amorphous InGaZnO4 of low density (5.24 g/cm³), In atom (neighbours O at 1.99, 2.05, 2.10 and 2.14 Å; nearest metal In at 3.16 Å; 4.4 Å from the defect) at an O vacancy (charge +1; the missing O was bonded to 2 In and 2 Zn; nearest metals In at 2.2 Å, Zn at 2.4 Å, In at 2.5 Å, Zn at 2.6 Å and Ga at 3.7 Å) by HSE06 on r2SCAN geometries (remark: a learned potential made the glass; this form is never the stable one in HSE06) -> net s spin on the atom (in its PAW sphere) 0.003 electrons, net p spin on the atom (in its PAW sphere) 0.002 electrons, net d spin on the atom (in its PAW sphere) 0.001 electrons